DFT results

β-Al2TiO5 in Cmcm, temperature: 300 by Boltzmann equation in the hybrid HSE06 -> smallest principal value of the HSE06 BTE lattice thermal conductivity tensor at room temperature 10.35 W/m·K, average fractional linewidth Γ/ω at room temperature from the HSE06 phonon BTE 2.78 %, wave-like tunneling fraction of κL at room temperature from the Boltzmann transport equation with HSE06 7.71 %